Simulation summary

| Crystal | Space group | Method | Theoretical bandgap with any SOC correction, minus the depth of the hole polaron level [eV] |
|---|---|---|---|
| Mg$_{2}$Ti$_{3}$O$_{8}$ | P4$_{3}$32, No. 212 | derived from HSE06, and from the study of self-trapping (r²SCAN, with the carrier's self-interaction removed), with any spin-orbit correction | 3.12 |
| Si$_{16}$S$_{31}$ | P1, No. 1 | derived from HSE06, and from the study of self-trapping (r²SCAN+rVV10, with the carrier's self-interaction removed), with any spin-orbit correction | 1.67 |
| KNaSb$_{2}$F$_{10}$ | P1, No. 1 | derived from HSE06, and from the study of self-trapping (r²SCAN+rVV10, with the carrier's self-interaction removed), with any spin-orbit correction | 1.00 |
| barium hydroxide iodide (Ba(OH)I) | Pnma, No. 62 | derived from HSE06, and from the study of self-trapping (r²SCAN+rVV10, with the carrier's self-interaction removed), with any spin-orbit correction | 3.26 |